Calculated properties

We ran PBE on BaO6SrZr2 [No. 123] (+0.8% strain applied along the [100] axis) (remark: doubtful) and found that its reciprocal of the direction-averaged inverse hole effective mass is 1.199 m0.

We ran HSE06@PBE on Si3Ge3N8 [Pm] (+3% shear strain between [100] and [010]) and found that its calculated electronic band gap is 4.56 eV.